First-principles data

According to DFT-LDA, the (100) surface of Ga3AsSb2 (space group Imm2) (8.6 Å film) has an ionization potential of 4.8 eV.
At the PW91 level, the (11$\bar{2}$0) beta-copper(I) chloride surface (t$_{film}$ = 5.7 Å) shows an ionization potential of 5.6 eV.
At the B3LYP level, the (11$\bar{2}$0) rhombohedral aluminum carbide surface (t$_{film}$ = 5.0 Å) shows an ionization potential of 5.1 eV.
According to DFT-LDA, the (100) surface of GaAlN2 (space group Pmn21) (4.8 Å film) has an ionization potential of 5.7 eV.
At the DFT-LDA level, the (11-20) surface of SrCdSnH2 (space group P3m1) (9.5 Å film) shows an ionization potential of 4.5 eV.
According to HSE06 hybrid DFT, a neutral Te-on-Ge antisite in a sheet of GeTe (germanium telluride) (cell size N$_{atoms}$ = 36) has an ionization potential of 4.4 eV.
According to r2SCAN meta-GGA, a sheet of HfZrS4 has an ionization potential of 6.8 eV.
According to DFT (PBE), the (110) chalcopyrite magnesium silicon nitride surface (t$_{film}$ = 9.8 Å) has an ionization potential of 5.3 eV.
According to DFT-LDA, the (010) InGa$_4$AlN$_6$ surface (space group Cm) (t$_{film}$ = 9.8 Å) has an ionization potential of 6.3 eV.
According to DFT (PBE), the (100) ordered Sn$_{0.5}$Ge$_{0.5}$O$_2$ surface (space group Cmmm) (t$_{film}$ = 6.5 Å) has an ionization potential of 8.0 eV.
According to PBE+D3(BJ), the (101) ordered Na$_2$S$_{0.5}$Se$_{0.5}$ surface (space group P4/mmm) (t$_{film}$ = 7.7 Å) has an ionization potential of 4.0 eV.
At the HSE06@PBE level, the (11$\bar{2}$0) ordered Cd$_{0.5}$Zn$_{0.5}$Te surface (space group R3m) (t$_{film}$ = 4.4 Å) shows an ionization potential of 5.8 eV.
At the rev-vdW-DF2 level, an ultrathin sheet of ordered SnS$_{0.5}$Se$_{0.5}$ (space group Pmc2$_1$) (layer count 3) (remark: doubtful) shows an ionization potential of 4.4 eV.
According to r²SCAN+D3(BJ), an ultrathin sheet of ordered Zr$_{0.75}$Ti$_{0.25}$Se$_2$ (space group Pmm2) (layer count 2) (remark: doubtful) has an ionization potential of 6.1 eV.
At the RPBE+D3 level, the (10$\bar{1}$0) In$_3$Al$_3$P$_3$Sb$_2$As surface (space group P31m) (t$_{film}$ = 12.6 Å) shows an ionization potential of 4.6 eV.
At the PBE+D3 level, an ultrathin sheet of ordered In$_{0.75}$Ga$_{0.25}$Se (space group Pm) (1 monolayer) (remark: doubtful) shows an ionization potential of 5.9 eV.
At the PBE+D3(BJ) level, the (110) surface of zinc-blende InP (space group F-43m) (10.5 Å film) shows an ionization potential of 5.2 eV. In the lab, it shows an ionisation energy of 5.68 eV (single crystal, (110) face, photoelectric threshold).
According to DFT (PBEsol), the (101) surface of ZnGa2S4 (space group I-42m) (14.0 Å film) has an ionization potential of 6.3 eV.
According to PBE0@PBE, an ultrathin sheet of SnZnSe$_2$ (space group R3m) (layer count 3) (remark: doubtful) has an ionization potential of 4.9 eV.
At the HSE06 hybrid DFT level, the (010) ordered Sn$_{0.5}$Ge$_{0.5}$ surface (space group Imm2) (H-terminated 7.2 Å slab) shows an ionization potential of 4.9 eV.
At the DFT (PBEsol) level, the (11$\bar{2}$0) ordered Ga$_{0.4}$Al$_{0.6}$As surface (space group R3m) (t$_{film}$ = 8.1 Å) shows an ionization potential of 5.2 eV.
According to RPBE, the (110) surface of zinc-blende HgSe (space group F-43m) (4.4 Å film) has an ionization potential of 5.2 eV. As measured, HgSe (F-43m) has an ionisation energy of 5.8 eV (photoelectric threshold).
At the HSE06@PBE level, the (110) surface of NaAgCl2 (space group P4/mmm) (8.3 Å film) shows an ionization potential of 6.2 eV.
At the DFT (PBEsol) level, the (100) ordered Ga$_{0.5}$Al$_{0.5}$P surface (space group Pmn2$_1$) (t$_{film}$ = 7.7 Å) shows an ionization potential of 5.7 eV.